Calculated properties

## S₇SeW₄ (P3m1), As on the Se site, 1 in 4
PBE+D3(BJ) results
substitution energy: 1.57 eV

## GaAlN2 (Cm), Ge substituting for Ga (site 1 of 2), 1 in 8
DFT-PBE results
remark: doubtful
substitution energy: 2.52 eV

## O₆TeW (R3̄), Nb on the W site, under +1% of biaxial strain in the (0001) plane (on the ordered crystal's own axes), 1 in 4
PW91 results
remark: doubtful: it includes the strain energy of another functional's geometry
substitution energy: 0.22 eV

## MgSe₂Sr (R3̄m), Ag on the Sr site, under -1.5% of biaxial strain in the (0001) plane ({111} on the underlying cubic axes), 1 in 7
PBEsol+D3 results
remark: doubtful: it includes the strain energy of another functional's geometry
substitution energy: 4.63 eV